{"compound": "Sn3GeTe4", "space_group": "R3m", "method": "r2SCAN", "volume [Å³ per atom]": 31.6}
{"compound": "SiAsTe", "space_group": "Pnna", "system": "temperature: 600, bands: hse06, carriers: electrons, doping: 19", "method": "perturbation theory (r2SCAN)", "electronic permittivity, as AMSET was given it": 8.9}
{"compound": "Ir6Sr4O19", "space_group": "I23", "method": "HSE06", "band gap by HSE06 [eV]": 0.00}
{"compound": "CuMnRe2Si5", "space_group": "Imm2", "method": "r2SCAN", "net magnetic moment [μB per atom]": 0.00}
{"compound": "CaPt2B", "space_group": "P6222", "system": "spin-orbit: if heavy", "method": "Ziman's formula (on r2SCAN's electron-phonon coupling, with PBEsol's spin-orbit correction)", "rise of the phonon-limited resistivity with temperature at 300 K in r2SCAN, with any correction for spin-orbit coupling [% per K]": 0.390}
{"compound": "Na3MgP", "space_group": "P-3m1", "method": "r2SCAN", "shear modulus [GPa]": 9, "Young's modulus [GPa]": 21}
{"compound": "RhCuO2", "space_group": "P63/mmc", "system": "temperature: 300", "method": "HSE06", "lattice thermal conductivity in its best direction at 300 K by the Boltzmann equation in HSE06 [W/(m K)]": 120.65, "mean lattice thermal conductivity with one isotope of each element at 300 K by the Boltzmann equation in HSE06 [W/(m K)]": 123.73, "share of the heat-carrying phonons' scattering that is by four-phonon collisions at 300 K by the Boltzmann equation in HSE06 [%]": 8.6, "free path beyond which half of the heat is carried at 300 K by the Boltzmann equation in HSE06 [nm]": 164.5, "lattice thermal conductivity along a at 300 K by the Boltzmann equation in HSE06 [W/(m K)]": 120.65, "lattice thermal conductivity along b at 300 K by the Boltzmann equation in HSE06 [W/(m K)]": 120.65}
{"compound": "Ti3S4", "space_group": "P-3m1", "method": "rev-vdW-DF2", "volume [Å³ per atom]": 16.4}
{"compound": "Zn2Cd2Hg", "space_group": "R-3m", "method": "r2SCAN+rVV10", "spin polarisation of the current, negative for the minority spin [%]": 0.00, "root-mean-square Fermi velocity [10⁵ m/s]": 13.05, "lowest plasma frequency of any direction [eV]": 8.44, "resistivity times mean free path [10⁻¹⁶ Ω m²]": 9.6, "resistivity times mean free path, along the best axis [10⁻¹⁶ Ω m²]": 9.5, "resistivity times mean free path, along the worst axis [10⁻¹⁶ Ω m²]": 9.9}
{"compound": "AuScO2", "space_group": "R-3m", "method": "HSE06", "calculated least direct gap [eV]": 2.91, "calculated band gap with spin-orbit coupling [eV]": 2.65}
{"compound": "MoSnO2S2", "space_group": "P3m1", "method": "r2SCAN+rVV10", "net magnetic moment [μB per atom]": 0.00}
{"compound": "Ba2PtTiO6", "space_group": "Fm-3m", "method": "r2SCAN+U", "shear modulus [GPa]": 99, "Young's modulus [GPa]": 251}